Computed values

r²SCAN+rVV10 predicts that GeSi2Se6 (space group P-4n2) has a volume of 26.0 Å³ per atom.

DFT-PBEsol predicts that CCo3Ni3 (space group P31m) has a shear modulus of 80 GPa and a Young's modulus of 216 GPa.

DFT-r2SCAN predicts that CuO3Ta (space group C2/m) has a volume of 13.7 Å³ per atom.

r²SCAN+rVV10 predicts that RhSbSe5Zr (space group Pm) (NSP calculation) has a volume of 25.6 Å³ per atom.

r²SCAN+rVV10 predicts that Y2ZrN2S2 (space group Pnma) has a magnetic moment of 0.00 μB per atom.

derived from diffusion Monte Carlo on cohesion (with LDA's fixed nodes) and from the RPA on formation and cohesion (on r²SCAN's orbitals) predicts that BaF6Si (space group R-3m) has a shortfall of the RPA's cohesive energy of 0.26 eV per atom.

DFT-r2SCAN predicts that Mg3InN3 (space group P2/m) has a volume of 13.5 Å³ per atom.

DFT-r2SCAN predicts that CCoLu (space group P42/mmc) (metal: Li) has a reduction limit against Li of 0.00 V and a capacity for Li of the first step of reduction of 0 mAh/g.

r²SCAN+rVV10 predicts that CoGaNbS4 (space group P-4m2) has a formation energy of -0.84 eV per atom.

DFT-r2SCAN gives RuSiTi2 (space group Cmcm) a density of 6.34 g/cm³, an energy above competing phases of 43 meV/atom, a cohesive energy of 5.89 eV/atom and a states at Fermi level of 0.39 per eV per atom.

DFT-r2SCAN gives CuNd2O6Ti (space group P21/c) a density of 6.85 g/cm³ and an energy above competing phases of 27 meV/atom.

DFT-r2SCAN gives Ag2ScSn (space group Cmcm) a density of 7.68 g/cm³, an energy above competing phases of 34 meV/atom, a cohesive energy of 3.60 eV/atom and a states at Fermi level of 0.29 per eV per atom.